{"compound": "RuTi", "space_group": "No. 221", "system": "vacancy-mediated migration of Ge, replacing titanium, with a titanium-site vacancy as its partner", "method": "PBEsol on r2SCAN geometries", "remark": "not checked against measurements", "binding energy of the solute–vacancy pair (positive values mean binding) [eV]": -0.01}
{"compound": "IrSi", "space_group": "No. 62", "system": "vacancy-mediated migration of Re, substitutional on the Ir site, paired with an Ir vacancy, b < a < c setting", "method": "r2SCAN meta-GGA", "remark": "not checked against measurements", "binding energy of the solute–vacancy pair (positive values mean binding) [eV]": 0.08}